{"formula": "polar Pca2₁ phase of Hf₀.₅Zr₀.₅O₂ with 6.25 cat.% Mg and 12.5 cat.% Nb", "case": "zero stress, single Hf₁₃Zr₁₃Nb₄Mg₂O₆₄ SQS, single domain, axis 1 ∥ long axis, axis 3 ∥ P (fluorite reference)", "xc": "r²SCAN+rVV10", "remark": "not checked against measurements", "piezoelectric stress constant e33 [C/m²]": -1.57, "piezoelectric stress constant e31 [C/m²]": -2.24, "piezoelectric stress constant e32 [C/m²]": -1.84, "piezoelectric stress constant e15 [C/m²]": -0.29, "piezoelectric stress constant e24 [C/m²]": 0.70}
{"formula": "non-crystalline As₂Se₃", "case": "reaction As-As + HF → As-F + H-As of one molecule with one As-As bond, reacting bond 2.55 Å long, chosen for a low transition-state energy, attacked atom As bonded to 2 Se and 1 As, leaving atom As bonded to 2 Se and 1 As, angles 101° and 103° to the bond", "xc": "rev-vdW-DF2 on r²SCAN+rVV10 geometries", "remark": "not checked against measurements; a learned potential made the glass", "ΔE(free molecule + empty glass → pre-reaction complex) [eV]": -0.40}
{"formula": "SiO₂/Si₀.₅Ge₀.₅(001) stack (unstrained substrate)", "case": "O atom (bonded to 2 Si at 1.61 to 1.65 Å with an angle of 134°; 3.4 Å from the defect's centre; 1.3 Å into the amorphous SiO2 from the interface) at a Ge dangling bond (backed by two Si and one Ge) (charge -1; 0.7 Å into the Si0.5Ge0.5 from the interface) in a stack", "xc": "r²SCAN ΔSCF on HSE06 geometries", "remark": "atoms' shifts narrowly missed their lab check; one small model of the interface; the alloy is an ordered stand-in", "O 1s BE shift (reference: mean peak position inside the amorphous SiO₂, defect absent) [eV]": -1.38}
{"formula": "hydroxylated hexagonal La₂O₃(0001) (10.0 OH/nm²)", "case": "Al atom (in C4H10Al; bonded to 2 C, and to 2 O of the surface) of the adsorbed product of the step O-H* + AlEt3 → O-AlEt2* + C2H6, adsorbate coverage of 0.83 per nm²", "xc": "r²SCAN ΔSCF on r²SCAN+rVV10 geometries", "remark": "its lab check passed, but had no case like this; one of several forms of this termination; the surface is metastable, as it has a lower form; its calibration, in a metal, may not carry over; the product may have lower forms; a little less sure, as it converged slowly", "Al 2p3/2 binding energy (referenced to the vacuum level of the adsorbate-free surface, calibrated to one measured line) [eV]": 76.26}
{"formula": "zinc-blende GaAs", "sg": "F-43m", "case": "interstitial Ir, charge +2, spin 1/2, about Cs symmetry, nucleus: As with 1 Ir at 2.44 Å and 3 Ga at 2.48 Å, 2.44 Å from the atom with the most spin", "xc": "r²SCAN on HSE06 geometries", "eQV_zz/h at the ⁷⁵As nucleus [MHz]": 18.2, "Voronoi spin population of the atom [electrons]": 0.131}
{"formula": "α-cristobalite SiO₂(101) with OSiMe3 and OH coverages of 2.4 and 2.4 nm⁻²", "case": "C atom (bonded to 3 H and Al; one of 2 alike) of intact adsorbed AlHMe2, adsorbate coverage of 0.61 per nm²", "xc": "r²SCAN ΔSCF on r²SCAN+rVV10 geometries", "remark": "not checked against measurements; one of several forms of this termination", "core-level C 1s binding-energy shift (relative to C bonded to 3 H and Al in gaseous AlHMe2) [eV]": -1.83, "initial-state part of the C 1s shift (relative to C bonded to 3 H and Al in gaseous AlHMe2) [eV]": -0.89, "final-state (screening) part of the C 1s shift (relative to C bonded to 3 H and Al in gaseous AlHMe2) [eV]": -0.94}
{"formula": "HCOOH(a) → HCO(a) + OH(a) on fluorine-precovered iridium (211) at 12.8 F nm⁻²", "case": "surface cell area 1.09 nm²", "xc": "harmonic transition-state theory on rev-vdW-DF2", "remark": "this method missed its lab check on clean surfaces' barriers; the barrier may be too high, as the path starts above the reactants' lowest state; the layer rearranges into a higher form than its reference, and a lower one may exist", "200 °C forward rate constant, log10(k/s⁻¹)": -6.9, "300 °C forward rate constant, log10(k/s⁻¹)": -3.6, "400 °C forward rate constant, log10(k/s⁻¹)": -1.3, "log10 of the reactive sticking coefficient at 300 °C, neglecting site blocking by the layer": -11.2}
{"formula": "ordered In₀.₅Al₀.₅P", "sg": "P4̄m2, #115", "case": "substitutional bismuth on the indium site (Bi_{In})", "xc": "DD-RSH-CAM", "remark": "spin-orbit coupling matters here, and is left out", "double donor level (+2/+1) above E_v [eV]": 0.57, "double donor level (+2/+1) below E_c [eV]": 1.80, "donor level (+1/0) above E_v [eV]": 1.07, "donor level (+1/0) below E_c [eV]": 1.30}